Calculations on the initial uptake of PCl3 with no inhibitor on bare Si(100), with buckled dimers (p(2×2)) versus amorphous SiO2 with 4.1 OH per nm² (precursor at 10 Pa) with transition-state theory on optB88-vdW//r2SCAN+rVV10 (no better than guessing on published processes) (remark: r2SCAN+rVV10 missed its lab check on sticking probabilities; first steps on ideal surfaces, not a film's selectivity; one patch of a glass that a learned potential made; the slab has a lower form; this approach missed its lab check on selectivity; uptake on bare Si may be too high) yield a number of orders of magnitude by which the uptake rate on bare Si exceeds that on SiO2 at 400 °C of 8.8, a number of orders of magnitude by which the uptake rate on bare Si exceeds that on SiO2 at 500 °C of 8.1 and a number of orders of magnitude by which the uptake rate on bare Si exceeds that on SiO2 at 600 °C of 7.5.